Calculated properties

Task: estimate the GGA-PBEsol result for orthorhombic BaTiO₃ (+3% [010] uniaxial strain, lateral dimensions fixed).
Answer: average electron effective mass 0.80 mₑ
As measured, unstrained BaTiO3 (P4mm) has an electron mass of 6.5 m_e.

Task: estimate the r²SCAN result for ordered AlSe₀.₇₅S₀.₂₅ (space group P3m1) (biaxially strained by -1.5% in the (0001) plane) (remark: doubtful).
Answer: average electron effective mass 0.87 mₑ

Q: What does GGA-PBE give for Si₂CO₆ (space group C222)?
A: The average electron effective mass is 0.54 mₑ.

Task: estimate the GGA-PBEsol result for ordered Ge₀.₅Si₀.₅O₂ (space group Cc) (biaxially strained by +1% in the (100) plane).
Answer: average electron effective mass 0.54 mₑ

Task: estimate the mBJ result for SiGe5N8 (space group Pm) (+1.5% uniaxial strain along [001]).
Answer: average electron effective mass 0.33 mₑ

Q: What does WC give for Tl3TaSe4 (space group I-43m)?
A: The average electron effective mass is 0.98 mₑ.

Task: estimate the r2SCAN+rVV10 result for cubic ZrO₂ (space group Fm3̄m) (under 3 GPa pressure).
Answer: average electron effective mass 0.83 mₑ

Q: What does PBE+D3(BJ) give for ZnSn₃O₄ (space group P4mm)?
A: The average electron effective mass is 0.49 mₑ.

Task: estimate the r²SCAN result for ordered Zr₀.₅Ti₀.₅Cl₄ (space group P2) (+1.5% biaxial (001) strain at constant perpendicular cell length) (remark: doubtful).
Answer: average electron effective mass 5.89 mₑ

Task: estimate the GGA-PBE result for CsRbSnBr₂Cl₄ (space group I4̄m2) ([100], [001] shear strain component = +4.5%) (remark: doubtful: the differences between the cells may be largely numerical noise or rounding).
Answer: average electron effective mass 0.55 mₑ

Task: estimate the GGA-PBEsol result for LaInV₂O₈ (space group I4̄m2).
Answer: average electron effective mass 1.58 mₑ

Q: What does GGA-PBE give for ordered LiGa₀.₅Al₀.₅O₂ (space group C2/m) (biaxially strained by +2% in the (001) plane)?
A: The average electron effective mass is 0.44 mₑ.

Task: estimate the GGA-PBE result for ordered Mg₂Sn₀.₅Si₀.₅O₄ (space group P2/m) (under 6 GPa pressure).
Answer: average electron effective mass 0.36 mₑ

Q: What does GGA-PBE give for ordered Sn₀.₂Si₀.₈C (space group P3m1)?
A: The average electron effective mass is 0.41 mₑ.

Task: estimate the GGA-PBE result for Mg2SnSiN4 (space group C2) (+1.2% biaxial strain in the (001) plane).
Answer: average electron effective mass 0.24 mₑ

Task: estimate the LDA+U result for TaNbV2O10 (space group Amm2) (+2% biaxial strain in the (001) plane).
Answer: average electron effective mass 1.15 mₑ

Q: What does GGA-PBEsol give for 4H-SiC?
A: The average electron effective mass is 0.35 mₑ.
In the lab, SiC (P63mc) shows an electron mass of 0.36 m_e (4H, conductivity).

Q: What does r²SCAN give for 2H-WSe₂ (space group P6₃/mmc) (biaxially strained by +0.75% in the (0001) plane)?
A: The average electron effective mass is 0.51 mₑ.

Task: estimate the GGA-PBEsol result for hexagonal Gd₂O₃ (under uniaxial strain of -2% in the [112̄0] direction) (remark: doubtful).
Answer: average electron effective mass 3.05 mₑ

Task: estimate the GGA-PBE result for Ta₂O₅ (space group Cmmm) (under uniaxial strain of -1.5% in the [100] direction) (remark: doubtful).
Answer: average electron effective mass 0.42 mₑ

Task: estimate the GGA-PBEsol result for ordered Ge₀.₇₅Sn₀.₂₅O₂ (space group P2/m).
Answer: average electron effective mass 0.20 mₑ

Task: estimate the rev-vdW-DF2 result for WMoTe4 (space group P-3m1) (+0.75% biaxial strain in the (0001) plane).
Answer: average electron effective mass 0.51 mₑ

Task: estimate the LDA result for theta-Al₂O₃.
Answer: average electron effective mass 0.41 mₑ

Task: estimate the LAK result for Al₆P₅N (space group P31m).
Answer: average electron effective mass 0.40 mₑ